Calculated properties

Task: estimate the transition-state theory on r2SCAN+rVV10 result for one H2O molecule in amorphous Si36F8O68 representing fluorosilicate glass (SiOF) with 7 at.% F (at the bottleneck of one cell, in a ring of 8 Si and 8 O atoms, centered 1.72 Å from the nearest atom of the unperturbed glass, shortest contact H–F 1.91 Å) (remark: not checked against measurements; the glass is a bond-switching model; uncertain by an order of magnitude or more; a real film may be far more permeable).
Answer: log₁₀[P/(mol m⁻¹ s⁻¹ Pa⁻¹)] (that cell, dilute gas, 200 °C) -17.5, log₁₀[P/(mol m⁻¹ s⁻¹ Pa⁻¹)] (that cell, dilute gas, 400 °C) -16.8 and log₁₀[P/(mol m⁻¹ s⁻¹ Pa⁻¹)] (that cell, dilute gas, 900 °C) -16.0

Task: estimate the transition-state theory on rev-vdW-DF2 on r2SCAN+rVV10 geometries result for one triplet O2 molecule in SiO2 glass with six Si atoms per OH group (represented by Si36O75H6) (remark: not checked against measurements; the glass is a bond-switching model; the search can miss sites where the gas takes an electron or reacts; uncertain by an order of magnitude or more; a real film may be far more permeable).
Answer: base-10 logarithm of the dilute-gas permeability P in mol/(m s Pa) at 25 °C, median across 5 cells -27.7, base-10 logarithm of the dilute-gas permeability P in mol/(m s Pa) at 200 °C, median across 5 cells -22.8 and base-10 logarithm of the dilute-gas permeability P in mol/(m s Pa) at 400 °C, median across 5 cells -20.3

Q: What does transition-state theory on r2SCAN+rVV10 give for one NH3 molecule in a-Si4O5N2 (at one cell's bottleneck, in a ring of 7 Si, 2 N and 5 O atoms, centred 1.79 Å from the nearest atom of the undisturbed glass, closest contact N to Si 1.80 Å) (remark: not checked against measurements; a learned potential made the glass; bonds of the glass change; uncertain by an order of magnitude or more; a real film may be far more permeable)?
A: The log₁₀[P/(mol m⁻¹ s⁻¹ Pa⁻¹)] (that cell, dilute gas, 200 °C) is -28.7, the log₁₀[P/(mol m⁻¹ s⁻¹ Pa⁻¹)] (that cell, dilute gas, 400 °C) is -25.0 and the log₁₀[P/(mol m⁻¹ s⁻¹ Pa⁻¹)] (that cell, dilute gas, 900 °C) is -21.2.

Q: What does transition-state theory on r2SCAN on r2SCAN+rVV10 geometries give for one He atom in BPSG with an atomic ratio B:P:Si = 3:2:14 (modeled as Si28B6P4O75) (remark: not checked against measurements; the glass is a bond-switching model; uncertain by an order of magnitude or more; a real film may be far more permeable)?
A: The base-10 logarithm of the dilute-gas permeability P in mol/(m s Pa) at 25 °C, median across 5 cells is -16.9, the base-10 logarithm of the dilute-gas permeability P in mol/(m s Pa) at 200 °C, median across 5 cells is -15.4, the base-10 logarithm of the dilute-gas permeability P in mol/(m s Pa) at 400 °C, median across 5 cells is -14.6 and the base-10 logarithm of the dilute-gas permeability P in mol/(m s Pa) at 900 °C, median across 5 cells is -13.8.

Q: What does transition-state theory on r2SCAN+rVV10 give for one Ar atom in normal-density amorphous SiO2 generated by bond switching (bottleneck geometry for a single cell: centre to nearest atom of the empty glass 2.53 Å, ring composition 12 Si and 12 O, shortest guest–glass separation Ar···O 2.74 Å) (remark: this method missed its lab check on average over such films; the glass is a bond-switching model; uncertain by an order of magnitude or more; this model of silica is too open, and so too permeable)?
A: The log₁₀[P/(mol m⁻¹ s⁻¹ Pa⁻¹)] (that cell, dilute gas, 25 °C) is -20.4, the log₁₀[P/(mol m⁻¹ s⁻¹ Pa⁻¹)] (that cell, dilute gas, 200 °C) is -18.0, the log₁₀[P/(mol m⁻¹ s⁻¹ Pa⁻¹)] (that cell, dilute gas, 400 °C) is -16.8 and the log₁₀[P/(mol m⁻¹ s⁻¹ Pa⁻¹)] (that cell, dilute gas, 900 °C) is -15.5.

Task: estimate the transition-state theory on r2SCAN on r2SCAN+rVV10 geometries result for one CH4 molecule in amorphous SiBCN (hydrogen content 8 at.%, cell composition Si28B24N54C8H10) (remark: not checked against measurements; the glass is a bond-switching model; for the intact gas, which may also react with the glass; uncertain by an order of magnitude or more; a real film may be far more permeable).
Answer: base-10 logarithm of the dilute-gas permeability P in mol/(m s Pa) at 200 °C, median across 5 cells -41.0 and base-10 logarithm of the dilute-gas permeability P in mol/(m s Pa) at 400 °C, median across 5 cells -33.4

Task: estimate the transition-state theory on r2SCAN+rVV10 result for one H2O molecule in OSG (SiCOH) with two methyl groups per three Si atoms (modeled as Si27C18O45H54) (single-cell bottleneck, center-to-nearest-atom distance 2.37 Å in the pristine glass, closest gas–glass approach 2.08 Å between H and H) (remark: not checked against measurements; the glass is a bond-switching model; a lower path may be missing; uncertain by an order of magnitude or more; a real film may be far more permeable).
Answer: log₁₀[P/(mol m⁻¹ s⁻¹ Pa⁻¹)] (that cell, dilute gas, 200 °C) -11.9 and log₁₀[P/(mol m⁻¹ s⁻¹ Pa⁻¹)] (that cell, dilute gas, 400 °C) -12.3

Task: estimate the transition-state theory on r2SCAN+rVV10 result for one Kr atom in PSG with a cation fraction P/(P + Si) of 1/9 (model Si32P4O74) (bottleneck geometry for a single cell: centre to nearest atom of the empty glass 1.37 Å, ring composition 9 Si and 9 O, shortest guest–glass separation Kr···O 2.73 Å) (remark: not checked against measurements; the glass is a bond-switching model; uncertain by an order of magnitude or more; a real film may be far more permeable).
Answer: log₁₀[P/(mol m⁻¹ s⁻¹ Pa⁻¹)] (that cell, dilute gas, 25 °C) -40.0, log₁₀[P/(mol m⁻¹ s⁻¹ Pa⁻¹)] (that cell, dilute gas, 200 °C) -30.5, log₁₀[P/(mol m⁻¹ s⁻¹ Pa⁻¹)] (that cell, dilute gas, 400 °C) -25.7 and log₁₀[P/(mol m⁻¹ s⁻¹ Pa⁻¹)] (that cell, dilute gas, 900 °C) -20.8

Q: What does transition-state theory on r2SCAN+rVV10 give for one Ar atom in CH2-bridged OSG (SiCOH) with CH2 at 25% of the bridging sites (modeled as Si32C16O48H32) (at the limiting aperture of a single model cell, centered 1.65 Å from the closest atom of the undeformed glass, with a nearest contact of 2.33 Å from diffusant Ar to network H) (remark: not checked against measurements; the glass is a bond-switching model; uncertain by an order of magnitude or more; a real film may be far more permeable)?
A: The log₁₀[P/(mol m⁻¹ s⁻¹ Pa⁻¹)] (that cell, dilute gas, 200 °C) is -17.3 and the log₁₀[P/(mol m⁻¹ s⁻¹ Pa⁻¹)] (that cell, dilute gas, 400 °C) is -16.3.

Task: estimate the transition-state theory on r2SCAN+rVV10 result for one HCl molecule in amorphous Si42C10O64 cell representing H-free SiOC with 9 at.% C (at one cell's limiting aperture, a ring window of 12 Si, 1 C and 11 O atoms, centered 2.72 Å from the closest atom of the undeformed glass, nearest contact H–O 1.94 Å) (remark: not checked against measurements; the glass is a bond-switching model; for the intact gas, which may also react with the glass; the top is approximate, as no saddle converged; uncertain by an order of magnitude or more; a real film may be far more permeable).
Answer: log₁₀[P/(mol m⁻¹ s⁻¹ Pa⁻¹)] (that cell, dilute gas, 200 °C) -13.8, log₁₀[P/(mol m⁻¹ s⁻¹ Pa⁻¹)] (that cell, dilute gas, 400 °C) -14.1 and log₁₀[P/(mol m⁻¹ s⁻¹ Pa⁻¹)] (that cell, dilute gas, 900 °C) -14.3

Q: What does transition-state theory on PBE0-D3(BJ) on r2SCAN+rVV10 geometries give for one CO molecule in hydrogenated amorphous silicon carbon nitride (SiCN:H) with 21 at.% H (model composition Si46N32C26H28) (remark: not checked against measurements; the glass is a bond-switching model; for the intact gas, which may also react with the glass; may be too low, as a cell with no path isn't counted; uncertain by an order of magnitude or more; a real film may be far more permeable; in some cells the gas reacts beyond the saddle)?
A: The base-10 logarithm of the dilute-gas permeability P in mol/(m s Pa) at 25 °C, median across 3 cells is -38.0, the base-10 logarithm of the dilute-gas permeability P in mol/(m s Pa) at 200 °C, median across 3 cells is -29.9 and the base-10 logarithm of the dilute-gas permeability P in mol/(m s Pa) at 400 °C, median across 3 cells is -25.7.

Q: What does transition-state theory on r2SCAN+rVV10 give for one He atom in a-ZrSiO4 (at one cell's limiting aperture, a ring window of 5 Zr, 4 Si and 9 O atoms, centered 2.05 Å from the closest atom of the undeformed glass, nearest contact He–O 2.22 Å) (remark: this method missed its lab check on average over such films; a learned potential made the glass; uncertain by an order of magnitude or more; a real film may be far more permeable)?
A: The log₁₀[P/(mol m⁻¹ s⁻¹ Pa⁻¹)] (that cell, dilute gas, 25 °C) is -21.8, the log₁₀[P/(mol m⁻¹ s⁻¹ Pa⁻¹)] (that cell, dilute gas, 200 °C) is -18.6, the log₁₀[P/(mol m⁻¹ s⁻¹ Pa⁻¹)] (that cell, dilute gas, 400 °C) is -17.0 and the log₁₀[P/(mol m⁻¹ s⁻¹ Pa⁻¹)] (that cell, dilute gas, 900 °C) is -15.4.